{"formula": "decomposition of the BH adsorbate to B and H adatoms on iridium (100)", "xc": "rev-vdW-DF2", "remark": "the saddle is mainly another motion than the bond's breaking", "B–H distance in the transition state, breaking bond [angstrom]": 1.26, "imaginary frequency of the transition state (magnitude, rigid slab) [1/cm]": 550, "Q_ads^TS (Bader, net) [e]": 0.12, "zero-point energy contribution to the forward activation barrier [eV]": -0.05}